1. yttrium-doped wurtzite Al0.67Sc0.33N (16.7% of cation sites), (0001) film at -1% biaxial strain, one quasi-random Al24Sc16Y8N48 cell, uniform polarization reversal through the layered hexagonal structure: DFT (PBEsol) (remark: not checked against measurements) polarization switching barrier 177.9 meV per formula unit, energy of the polarization-reversed state with respect to the starting state, for a fixed dopant arrangement -0.5 meV per formula unit
2. polar orthorhombic (Pca21) Hf0.75Zr0.25O2 with Ca on 3.12% of the cation sites and compensating vacancies on 1.56% of the O sites, stress-free, one quasi-random Hf23Zr8CaO63 cell, uniform polarization reversal through the tetragonal structure: HSE06 on r²SCAN+rVV10 geometries (remark: not checked against measurements) polarization switching barrier 53.5 meV per formula unit
3. wurtzite Al0.67Sc0.33N with 8.33% Zn and 8.33% Hf on the cation sublattice, stress-free, one quasi-random Al24Sc16Hf4Zn4N48 cell, uniform polarization reversal through the layered hexagonal structure: r2SCAN meta-GGA (remark: not checked against measurements) polarization switching barrier 56.3 meV per formula unit, energy of the polarization-reversed state with respect to the starting state, for a fixed dopant arrangement 7.1 meV per formula unit, spontaneous polarization Ps (half the switched charge along c) 98.3 μC/cm²
4. polar orthorhombic (Pca21) HfO2 with Er on 6.25% of the cation sites and compensating vacancies on 1.56% of the O sites, (111) film at -2% biaxial strain, one quasi-random Hf30Er2O63 cell, lowest unconstrained path found for polarization reversal in 32 formula units: r2SCAN meta-GGA (remark: not checked against measurements) polarization switching barrier 36.3 meV per formula unit